Q: What does HSE06 give for a Bi_Sb center in ordered AlSb0.5As0.5 (P-4m2, no. 115) (an ordered alloy, with the pure elements as reservoirs) (remark: not checked against measurements)?
A: The defect formation energy with EF halfway between the VBM and CBM is 0.65 eV, the q minimizing the formation energy E_f(q) at EF = Eg/2 above the VBM is 0.00 e and the energy of formation for net charge 0 with the electron chemical potential at the VBM is 0.65 eV.

Q: What does HSE06 give for a Sr_Al center in ordered AlSb0.75As0.25 (P-43m, no. 215) (an ordered alloy, with the pure elements as reservoirs) (remark: not checked against measurements)?
A: The defect formation energy with EF halfway between the VBM and CBM is 0.69 eV, the q minimizing the formation energy E_f(q) at EF = Eg/2 above the VBM is -1 e, the energy of formation for net charge 0 with the electron chemical potential at the VBM is 0.99 eV and the energy of formation for net charge -1 with the electron chemical potential at the VBM is 1.41 eV.

Q: What does HSE06 give for an Er_Ti center in rhombohedral TiBaO3 (with the pure elements as reservoirs) (remark: a hybrid suits this metal reservoir poorly; the guest's 4f shell is frozen; not checked against measurements)?
A: The defect formation energy with EF halfway between the VBM and CBM is 0.81 eV, the q minimizing the formation energy E_f(q) at EF = Eg/2 above the VBM is -1 e, the energy of formation for net charge +1 with the electron chemical potential at the VBM is 1.41 eV and the energy of formation for net charge -1 with the electron chemical potential at the VBM is 2.89 eV.

Task: estimate the rev-vdW-DF2 with HSE06 band edges result for a K_i center in stibnite Sb2S3 (with the pure elements as reservoirs) (remark: a lower state may be missing; not converged with the cell's size; not checked against measurements).
Answer: defect formation energy with EF halfway between the VBM and CBM -0.86 eV and q minimizing the formation energy E_f(q) at EF = Eg/2 above the VBM 1 e

Task: estimate the rev-vdW-DF2 with HSE06 band edges result for interstitial Cl in galena (PbS) (Fm-3m) (with the pure elements as reservoirs) (remark: a lower state may be missing; the guest may have taken a host atom's site; not checked against measurements).
Answer: defect formation energy with EF halfway between the VBM and CBM 0.75 eV and q minimizing the formation energy E_f(q) at EF = Eg/2 above the VBM 1 e

Task: estimate the r2SCAN+rVV10 with HSE06 band edges result for a Cu_i center in hexagonal BN (with the pure elements as reservoirs) (remark: a lower state may be missing; not checked against measurements).
Answer: defect formation energy with EF halfway between the VBM and CBM 3.23 eV and q minimizing the formation energy E_f(q) at EF = Eg/2 above the VBM 1 e

Task: estimate the HSE06 result for a Sc_Hf center in ordered Hf0.5Zr0.5O2 (P-1, no. 2) (an ordered alloy, with the pure elements as reservoirs) (remark: a hybrid suits this metal reservoir poorly; not checked against measurements).
Answer: defect formation energy with EF halfway between the VBM and CBM 0.93 eV, q minimizing the formation energy E_f(q) at EF = Eg/2 above the VBM -1 e, energy of formation for net charge +1 with the electron chemical potential at the VBM 1.72 eV and energy of formation for net charge -1 with the electron chemical potential at the VBM 3.65 eV

Task: estimate the HSE06 result for Pt on Mg's site in MgZnO2 (Pmc21) (an ordered alloy, with the pure elements as reservoirs) (remark: a hybrid suits this metal reservoir poorly; not checked against measurements).
Answer: defect formation energy with EF halfway between the VBM and CBM 7.45 eV, q minimizing the formation energy E_f(q) at EF = Eg/2 above the VBM 1 e, energy of formation for net charge +2 with the electron chemical potential at the VBM 4.21 eV, energy of formation for net charge +1 with the electron chemical potential at the VBM 5.52 eV, energy of formation for net charge 0 with the electron chemical potential at the VBM 7.65 eV and energy of formation for net charge -1 with the electron chemical potential at the VBM 10.54 eV